Calculated properties

Ni3AgSn3 in Cm, (010) surface, 4.1 Å film / HISS / theoretical band gap: 0.00 eV
PtBi<sub>2</sub>Se in R-3m, neutral Bi vacancy, 28-atom cell, from the pure elements / r2SCAN+SOC (remark: doubtful: it includes the strain energy of another functional's geometry) / formation energy: 1.78 eV
Hf<sub>3</sub>PtS<sub>4</sub>Te<sub>4</sub> in P2/m, neutral S self-interstitial, 24-atom cell, from the pure elements / r2SCAN+SOC (remark: doubtful: it includes the strain energy of another functional's geometry) / formation energy: 0.37 eV
La2PoTe in P4/mmm / r²SCAN / bulk modulus: 54 GPa
CoNi<sub>3</sub> in P-6m2 / r²SCAN / magnetic moment: 1.00 μB per atom; vs lab value: CoNi3 (Fm-3m): saturation moment per atom 0.9 μB (extrapolated to 0 K and infinite field, magnetic induction)
CuAsSe<sub>2</sub> in Pnma, neutral Se self-interstitial, 32-atom cell, from the pure elements / PET-MAD-S 1.6+D3(BJ) (machine-learned potential) / formation energy: 1.39 eV
SrCuMnTe<sub>3</sub> in P2<sub>1</sub>/m, (010) face, 6.2 Å film / MACE-MPA-0 (machine-learned potential) / surface energy: 0.36 J/m²
TaNbWVS<sub>8</sub> in Pmm2 / r2SCAN+D3(BJ) (remark: doubtful) / spin polarisation near the Fermi level: -22.14 %
NaPSe<sub>3</sub> in C2/m / GGA-PBEsol (remark: without LO-TO splitting) / highest zone-center phonon: 476 cm⁻¹
rutile tin dioxide in P4<sub>2</sub>/mnm, Sn-site Se, 1 in 8 / DD-r2SCANH / theoretical widest gap near the Fermi level: 3.800 eV / theoretical gap between filled and empty levels: 3.800 eV; vs lab value: undoped SnO2 (rutile, P42/mnm): band gap 3.7 eV
Sc<sub>3</sub>Ag<sub>3</sub>InSe<sub>8</sub> in R-3m, neutral In-on-Sc antisite defect, 30-atom cell / r²SCAN / density of states within about 0.4 eV of the Fermi level: 0.420 states/eV per atom
InAl<sub>2</sub>B<sub>2</sub>As<sub>5</sub> in Cm, (010) face, 3.8 Å film / HSE06 / theoretical smallest direct gap: 2.258 eV
HgZnS<sub>2</sub> in Pna2<sub>1</sub>, (010) face, 11.9 Å film / HSE12s / ionization energy: 6.58 eV
NaSrVF<sub>6</sub> in P312, neutral F self-interstitial, 27-atom cell / r²SCAN / net spin moment of the cell: 5 μB / largest spin moment on one atom: 1.429 μB
HfTiN2 in R-3m / PET-OMAD-S (machine-learned potential) / volume: 10.4 Å³ per atom
Ni6In2SnSb in P-6m2, (11-20) surface, 8.3 Å film / LDA / work function: 4.86 eV